{"formula": "MoFeSi2", "sg": "P2_1, No. 4", "xc": "PBEsol", "d_min(Fe–first shell) [Å]": 2.260, "longest Fe–neighbour distance in the first coordination sphere [Å]": 2.906}
{"formula": "Ni5Pt2Fe3", "sg": "C2/m, No. 12", "xc": "PBE", "d_min(Fe–first shell) [Å]": 2.470, "longest Fe–neighbour distance in the first coordination sphere [Å]": 2.633}
{"formula": "Co5Fe", "sg": "Cm, No. 8", "xc": "PBEsol", "d_min(Fe–first shell) [Å]": 2.438, "longest Fe–neighbour distance in the first coordination sphere [Å]": 2.488}
{"formula": "FeNiB2", "sg": "P21/m", "xc": "PBEsol", "d_min(Fe–first shell) [Å]": 2.073, "longest Fe–neighbour distance in the first coordination sphere [Å]": 2.133}
{"formula": "FeMn3P4", "sg": "Pm, No. 6", "xc": "PBE", "d_min(Fe–first shell) [Å]": 2.234, "longest Fe–neighbour distance in the first coordination sphere [Å]": 2.360}
{"formula": "FeNbTe4", "sg": "Pm", "xc": "rev-vdW-DF2", "d_min(Fe–first shell) [Å]": 2.469, "longest Fe–neighbour distance in the first coordination sphere [Å]": 3.066}
{"formula": "FeOsBi2I2", "sg": "P2/m", "xc": "PBEsol", "d_min(Fe–first shell) [Å]": 2.537, "longest Fe–neighbour distance in the first coordination sphere [Å]": 2.675}
{"formula": "Ni2Fe3", "sg": "C2/m, No. 12", "xc": "PBE", "d_min(Fe–first shell) [Å]": 2.434, "longest Fe–neighbour distance in the first coordination sphere [Å]": 2.864}